DFT results

At the DFT (PBEsol) level, Zr2TiSi3O12 (P2) (remark: doubtful: it includes the strain energy of another functional's geometry) shows an excess enthalpy over a mechanical mixture of P2 TiSiO4 and P2 ZrSiO4 of -16.52 meV per atom.